DFT results

The reaction Zn-O + H2 → Zn-H + H-O of one molecule with one Zn-O bond in amorphous InGaZnO4 (at one 1.99 Å bond picked for a low product, with the attacked Zn bonded to 4 O, and the leaving O to 1 Ga, 1 Zn and 1 In at angles of 100° and 116° to the bond, in the product) was studied in r2SCAN+rVV10 (remark: a learned potential made the glass; other bonds change too; reducing the cations instead may be far more favourable), where its Bader charge on Zn at the site of attack equals 1.20 e, its Bader charge q(O) of the leaving atom equals -1.27 e, its QTAIM charge of the molecule's attacking H atom equals -0.43 e and its partial charge (Bader) on the transferred H equals 0.58 e.